ordered W0.5Mo0.5Te2, substitutional phosphorus impurity at the tellurium site (P_Te) (site 2 of 4) in a sheet, 4.17% P
functional: GGA-PBEsol
density of electronic states g(E) within roughly 0.4 eV on either side of the Fermi level: 0.271 states/eV per atom

TiCo2Al (P4/mmm, #123)
functional: GGA-PBE
computed band-gap energy: 0.00 eV